Task: estimate the r2SCAN on HSE06 geometries result for a vacancy–Ti defect pair (V_O–Ti_Hf) in m-hafnium oxide (charge 0, spin 1, on the O site with 3 Hf at a mean 2.08 Å, about C1 symmetry, nucleus: Hf with 6 O at 2.03 to 2.16 Å, 4.08 Å from the atom with the most spin) (remark: hardly checked against measurements for such a metal; the isotropic part lacks core polarization).
Answer: isotropic component of the ¹⁷⁷Hf hyperfine tensor 39.3 MHz and ¹⁷⁷Hf dipolar HFC A_dip (A∥ = A_iso + 2A_dip) 3.31 MHz